Compound	Case	Theory	Remark	net Mo growth per cycle at 100 °C [atoms/nm²]	net Mo growth per cycle at 300 °C [atoms/nm²]	net Mo growth per cycle at 400 °C [atoms/nm²]
Mo growth on Mo(110) by thermal ALD, half-cycle A: MoF5, half-cycle B: SiH4	doses: 10 Pa for 2 s then 100 Pa for 10 s, with 5 s purges	a mean-field microkinetic model on optB88-vdW//rev-vdW-DF2 (worse than guessing on published processes)	this model missed its lab check; some by-products' volatility is assumed; self-limited growth	11	13	14